First-principles data

PBEsol ΔSCF on r²SCAN+rVV10 geometries run on amorphous Al2O3 with 7.2 OH per nm², surface Al atom (bonded to 4 O; 3.1 Å below the adsorbate-free surface's top heavy atom) beside reacted Mo(NMe2)4 (turned into C8H25MoN4 (with H from the slab, on O)), coverage 0.90 per nm² (remark: its lab check passed, but had no case like this; one small patch, and a learned potential made the glass; the surface is metastable, as it has a lower form; other products may be lower) finished: aluminum 2p3/2 core-electron binding energy shift (ΔCEBE) from the same level in the substrate = 0.27 eV